First-principles data

Formula  Symmetry  Case  Theory  Remark  Surface energy σ [J/m²]
P1 Pd1 S1  P2_13  (001) surface, 11.6-Å-thick slab  HSE06  doubtful: it includes the strain energy of another functional's geometry  0.24
Ti2MoAu  P4/mmm  (110) surface, 9.1 Å film  PBEsol  -  2.11
Cd1 Hg2 Se5 Zn2  R3m  (11-20) surface, 8.4-Å-thick slab  HSE06  -  0.21
Al1 Au1  P4/nmm  (001) surface, 21.0-Å-thick slab  PBEsol  -  1.09